Computed values

We ran LAK on r2SCAN geometries on a Ga atom (bonded to 4 O; 2.51 Å from the defect) at an O vacancy holding two H (charge +2; as one H on metal and a hydroxyl; the missing O was bonded to 2 Ga and 1 Zn; nearest metals Ga at 1.7 Å, Zn at 2.0 Å, Ga at 2.5 Å, Zn at 2.9 Å and Ga at 3.1 Å) in amorphous oxide of Ga and Zn in the atomic ratio 2:1 (remark: such values missed their lab check; a learned potential made the glass; includes a lasting rearrangement of the glass) and found that its ⁷¹Ga quadrupole coupling constant (C_Q) is 24.0 MHz.

We ran harmonic transition-state theory on r2SCAN+rVV10//rev-vdW-DF2 on the reaction Hf(CH3)2(Cp)* → Hf(CH3)(Cp)* + CH3* on Hf/N-terminated HfN(100) (remark: the same calculation in rev-vdW-DF2 missed its lab check on barriers; the saddle has no imaginary mode on a rigid slab) and found that its log10(k_1/s⁻¹), forward step, T = 200 °C is 5.6, its log10(k_1/s⁻¹), forward step, T = 300 °C is 6.8, its log10(k_1/s⁻¹), forward step, T = 400 °C is 7.7 and its log10 of the reverse reaction rate per site in s⁻¹ at unit coverages and 300 °C is 6.3.

When Cd_Ga in β-gallium oxide (charge +1, spin 1, on the Ga site with 6 O at a mean 2.00 Å, about Cs symmetry, nucleus: Ga with 4 O at 1.82 to 1.88 Å, 1.88 Å from the atom with the most spin, mean of 2 alike) is calculated with DD-PBE0 on HSE06 geometries (remark: the isotropic part lacks core polarization), the A_iso(⁶⁹Ga) is -30.4 MHz and the b(⁶⁹Ga) (axial hf term, A∥ = a + 2b) is 0.75 MHz.

When the reaction Ru(hfac)2(CO)2* → Ru(CF3C(O)CC(CF3)O)(hfac)(CO)2* + H* on Ru(0001) precovered with 5.0 H per nm² (1.59 nm² cell, hfac: hexafluoroacetylacetonate) is calculated with rev-vdW-DF2 (remark: this method missed its lab check on clean surfaces' barriers; the search may have missed a lower arrangement of the layer; any barrier to entering the layer is left out), the apparent activation energy relative to the gas-phase reactant is -2.21 eV.

We ran r2SCAN+rVV10 on a substrate-free ZrO2 film with a thickness of 6 cation layers, cut parallel to the (010) plane of the polar Pca21 crystal (polar axis c, bare 2×1 supercell (54 Å²), 1 Al_Zr and 1 H_i in the outermost cation layer) (remark: not checked against measurements) and found that its average effective coordination number (ECN) of aluminum atoms is 4.9, its mean Al bond distance is 1.844 angstrom, its mean Al Bader charge is 2.50 e, its minimum Al–H distance is 2.49 angstrom and its mean bond-vector change far from the dopant atoms is 0.01 angstrom.

When vacancy-mediated migration of Pd in Al3Ni2 in P-3m1 (Ni-site substitutional–vacancy pair, vacancy also on the Ni site) is calculated with RPBE on r2SCAN geometries (remark: not checked against measurements), the vacancy–solute binding energy, positive for attraction is 0.04 eV.

We ran r2SCAN meta-GGA on an O atom (bonded to 1 In and 3 Zn; 2.81 Å from the defect) at an O vacancy holding one H (charge -1; as H on metal; the missing O was bonded to 2 In and 2 Zn; nearest metals Zn at 1.9 Å, In at 1.9 Å, Zn at 2.1 Å, In at 2.4 Å and Zn at 2.7 Å) in amorphous oxide of In and Zn in the atomic ratio 1:3 (remark: such values missed their lab check; a learned potential made the glass; it may ionize in a larger cell; metals trap two of the electrons, and in HSE06 such forms are almost never as stable as charge +1) and found that its ¹⁷O NMR quadrupolar coupling parameter C_Q is 2.91 MHz and its EFG tensor asymmetry is 0.62.

When Li on Pb's site in PbZrO3 in Pbam (on the 4g site with 4 O neighbours at a mean 2.50 Å, with the pure elements as reservoirs) is calculated with rev-vdW-DF2 with HSE06 band edges (remark: not checked against measurements), the defect formation energy at mid-gap is -1.19 eV and the energetically most favorable charge state, Fermi level halfway between VBM and CBM is -1 e.